Calculated properties

DFT (r2SCAN) gives the 28 Zn atoms in amorphous InGaZnO_x (In/Ga/Zn molar ratio 2/1/2) (defect-free, melt-quenched sample 3) (remark: not checked against measurements; a learned potential made the glass) a standard deviation over atoms of the initial-state Zn 1s shift of 0.24 eV, a lowest initial-state Zn 1s binding-energy shift (relative to their mean) of -0.46 eV and a highest initial-state Zn 1s binding-energy shift (relative to their mean) of 0.58 eV.